NiAuIn4 (P4/mmm, no. 123) by WC -> volume 21.5 Å³/atom
HfMo2O8 (P-3m1) by rVV10 (remark: doubtful: it relaxed to a cell whose proportions differ from the given one's by over 8%; without LO-TO splitting) -> highest zone-center phonon 979 cm-1
InAl5N4As2 (R3, no. 146), (0001) in-plane biaxial strain of +2.4% by PBEsol -> calculated band gap 0.73 eV
LiBrF2 (P6_3/mmc, no. 194) by PBEsol -> electron effective mass 0.82 m_e